DFT results

- Pb3Ti2O7 [I4/mmm]: G₀W₀@r²SCAN (with r²SCAN's spin-orbit coupling added) calculated least direct gap by G0W0 with spin-orbit coupling 3.04 eV, calculated excess of the least direct gap over the band gap by G0W0 with spin-orbit coupling 0.21 eV
- TiCoPt [Cmcm], (101) surface: r2SCAN work function 3.91 eV
- monoclinic HfZn₂O₄ (100) [C2/m, monoclinic]: r²SCAN+rVV10 surface energy 0.76 J/m2
- monoclinic Mg₂NaKSi₄O₁₀F₂ (001) [C2/m, monoclinic]: r2SCAN ionization potential 6.11 eV
- tetragonal CoFe₈ [I4/mmm, tetragonal]: r2SCAN largest atomic moment 2.87 μB, magnetisation 2.56 T, size of the spin polarisation at Fermi level 66 %, lead of parallel spins over the best other order 215 meV per magnetic atom
- rhombohedral Ag₃Rb₃Sb₂ [R3̄m, rhombohedral]: HSE06 calculated band gap 1.74 eV
- trigonal Ba₂TeCl₂ [P3̄m1, trigonal]: r2SCAN shear modulus 14 GPa, Young's modulus 38 GPa
- cubic Ru₂WLi [Fm3̄m, cubic]: r²SCAN+DMFT at 600 K with a fixed double counting magnetic ions' share of the states at the poorer edge of the gap by DMFT, taken as 0 if there is no gap or a wide band sets it 0.00 %
- CaCu5-type lanthanum pentanickel, double counting: fixed, bands: r2scan, kelvin: 600: r²SCAN+DMFT at 600 K with a fixed double counting magnetic ions' share of the states at the poorer edge of the gap by DMFT, taken as 0 if there is no gap or a wide band sets it 0.00 %
- tetragonal Sn₇Fe₅ [I4mm, tetragonal]: r2SCAN calculated band gap 0.00 eV
- ZnPtSeO6 [P-31c]: r²SCAN+rVV10 volume 10.4 Å³/atom
- Al2VO5 [C2/c]: r²SCAN+U volume 9.2 Å³/atom
- hexagonal AlGa₃Se₄ [P6₃mc, hexagonal], light: 405, lifetime: 1, gap: G0W0, bands: semilocal: G₀W₀@r²SCAN, with r²SCAN's spin-orbit correction calculated band gap in the cell 2.31 eV
- tetragonal AlGaSb₂ [P4̄m2, tetragonal]: r²SCAN+rVV10 density 4.90 g/cm³, energy above competing phases 4 meV/atom, cohesive energy 3.31 eV/atom
- orthorhombic Ta₃HfSi₂ (111) [Fmm2, orthorhombic]: r2SCAN surface energy 2.61 J/m2
- Bi2TiO5 [Cmc21]: PET-MAD corrected by r²SCAN, by classical dynamics mean linear thermal expansion from 300 K to 1200 K in dynamics under a potential corrected by DFT 11.6 10⁻⁶/K